Calculated properties

When PoSr (Fm$\bar{3}$m) is calculated with HSEsol, the calculated E$_{g}$^dir is 2.247 eV.
We ran HISS on the (110) facet of Mg$_{2}$SeTe (I$\bar{4}$2d) (film 13.1 angstroms in thickness) and found that its calculated E$_{g}$^dir is 3.780 eV.